AuPTe (space group Cm), uniaxial strain ε = +1.2% along [010]; WC (remark: doubtful: the k-mesh, or the interpolation on it, may be too coarse); density of states within about 0.2 eV of the Fermi level: 0.307 states/eV per atom